Computed values

When the (11-20) surface of ZrNb3C3 [R3m] (6.3 Å film) is calculated with r²SCAN, the work function Φ is 3.4 eV.
We ran GGA-PBEsol on the (10-10) surface of La3AgAl3Ge2 [P-62m] (18.9 Å film) and found that its work function Φ is 2.5 eV.
We ran SG4 on a (001)-oriented film of Ti5WRu6 (thickness ≈ 13 Å, indexed as {110} in the underlying cubic cell, Rh substituted for the outermost Ru) and found that its work function Φ is 4.3 eV.
We ran HSE on the (10-10) surface of Y3Ni2AuIn3 [P-62m] (6.5 Å film) and found that its work function Φ is 3.3 eV.
We ran r²SCAN on a (0 0 1)-oriented surface of Mg3Pd3Ga2 [Cmcm] (19.6 Å thick) and found that its work function Φ is 4.4 eV.
When a (1 0 0)-oriented surface of Ca2Ir2In [P4/mbm] (13.7 Å thick) is calculated with r2SCAN+SOC, the work function Φ is 2.9 eV.
When a (0 1 0)-oriented surface of TaNb2Mo3 [Cmmm] (4.6 Å thick) is calculated with r2SCAN+rVV10, the work function Φ is 4.7 eV.
We ran r²SCAN on a (1 0 0)-oriented surface of NbW8 [I4/mmm] (9.5 Å thick) and found that its work function Φ is 4.4 eV.